Calculated properties

| Formula | Space group | Method | Phonon contribution to the basal-plane electrical resistivity at 300 K [uOhm cm] | ρ_ph(300 K) along c [uOhm cm] | Electron-phonon coupling constant λ | 300 K electron mean free path [nm] |
|---|---|---|---|---|---|---|
| BaAuIn3 | I4mm, No. 107 | r²SCAN | 15.78 | 22.83 | 0.418 | 9.566 |